DFT results

Cr2CuC in Pmmn was studied in PET-OMat-S (machine-learned potential), where its elastic Debye temperature equals 412.4 K.

CoAgAl2 in Cmme, no. 67 was studied in EAM (force field) (remark: doubtful: it relaxed to a cell whose proportions differ from the given one's by over 8%), where its elastic Debye temperature equals 371.7 K.

Li2Pb2S3 in C2/m, no. 12 was studied in r2SCAN, where its elastic Debye temperature equals 218.8 K.

Ag2Al2Se3S in C2, no. 5 was studied in HSE06, where its elastic Debye temperature equals 240.6 K.